Simulation summary

Within DFT-PBEsol, Mn₂FeCo (Pmm2, orthorhombic) is found to have a density of states within about 0.4 eV of the Fermi level of 1.194 states/eV per atom. Within DFT (r2SCAN), LaRh₃Ga₂ (P6/mmm, hexagonal) is found to have a density of states within about 0.4 eV of the Fermi level of 0.479 states/eV per atom. Within DFT (r2SCAN), a Co substitutional on Ni (Co_Ni) (site 4 of 4) in Pt₂Ni₁₂Si₇ (P-6, hexagonal) (4.17% Co) is found to have a density of states within about 0.4 eV of the Fermi level of 0.419 states/eV per atom, a spin polarisation near the Fermi level of -3.45 %, a net spin moment of the cell of 1.059 μB and a largest spin moment on one atom of 1.174 μB. Within optB88-vdW, a Pb substitutional on Al (Pb_Al) in Pd₃Al (I4/mcm, tetragonal) (1 in 8) is found to have a density of states within about 0.4 eV of the Fermi level of 0.556 states/eV per atom. Si substituting for Cu in SrCuO2 (Cmcm) (1 in 8) was studied in DFT-PBEsol, where its density of states within about 0.4 eV of the Fermi level equals 0.181 states/eV per atom. Within DFT (LDA), AlB2-type titanium diboride (P6/mmm, hexagonal) is found to have a density of states within about 0.4 eV of the Fermi level of 0.145 states/eV per atom. Within hybrid DFT (HSE06), LiCu₈ (C2/m, monoclinic) is found to have a density of states within about 0.4 eV of the Fermi level of 0.232 states/eV per atom. Within OFR2, a Ga substitutional on Al (Ga_Al) (site 2 of 2) in Ag₃CuAl₂ (P3m1, trigonal) (1 in 8) is found to have a density of states within about 0.4 eV of the Fermi level of 0.292 states/eV per atom. Within BEEF-vdW, Ba₂InGa₇ (P-4m2, tetragonal) is found to have a density of states within about 0.4 eV of the Fermi level of 0.295 states/eV per atom. A neutral Si monovacancy (V_Si) (site 2 of 2) in Sn₃Ge₃Si₂ (R3m, rhombohedral) (32-atom cell) was studied in DFT (LDA) (remark: doubtful: a label or description may not fit the structure that was computed), where its density of states within about 0.4 eV of the Fermi level equals 0.244 states/eV per atom. Within vdW-DF-C09, a neutral Cr monovacancy (V_Cr) in Cr₂Ru (Fd-3m, cubic) (24-atom cell) is found to have a density of states within about 0.4 eV of the Fermi level of 0.957 states/eV per atom. Within rVV10, Ta₂W₂S₇Te (P3m1, trigonal) is found to have a density of states within about 0.4 eV of the Fermi level of 0.378 states/eV per atom. Neutral H at an interstitial site (Hᵢ) in B1 yttrium phosphide (32-atom cell) was studied in MS1, where its density of states within about 0.4 eV of the Fermi level equals 0.106 states/eV per atom. ScPtNiSn (F-43m, cubic) was studied in r2SCAN+rVV10, where its density of states within about 0.4 eV of the Fermi level equals 0.567 states/eV per atom. Neutral O at an interstitial site (Oᵢ) in In₅P₄As (C2/m, monoclinic) (30-atom cell) was studied in mBEEF, where its density of states within about 0.4 eV of the Fermi level equals 0.351 states/eV per atom. Within GAM, a neutral Mg vacancy (site 1 of 3) in Mg3ZrIr4 (P4/mmm) (32-atom cell) is found to have a density of states within about 0.4 eV of the Fermi level of 0.535 states/eV per atom.